First-principles data

Formula  Case  Functional  Remark  IAO atomic charge of oxygen in the electronic ground state [e]
HfO<sub>2</sub>/SiO<sub>2</sub>/strained-Si<sub>0.75</sub>Ge<sub>0.25</sub>(001) stack (Si in-plane lattice parameter)  O atom (bonded to 2 Si at 1.63 to 1.67 Å with an angle of 141°; 3.4 Å from the defect's centre; 1.0 Å into the amorphous SiO2 from the Si0.75Ge0.25/SiO2 interface at the channel's upper face) at a Si dangling bond (backed by two Si and one Ge) (charge 0; spin moment 1 μB; 0.5 Å into the Si0.75Ge0.25 from the Si0.75Ge0.25/SiO2 interface at the channel's upper face) in a stack  HSE06  one small model of the interface; the alloy is an ordered stand-in  -0.90
HfO<sub>2</sub>-on-SiO<sub>2</sub> dielectric stack on the (001) surface of silicon  O atom (bonded to 3 Hf at 1.95 to 2.23 Å; 0.1 Å into the amorphous SiO2 from the SiO2/HfO2 interface nearest the channel's lower face) in a stack  HSE06  one small model of the interface  -0.72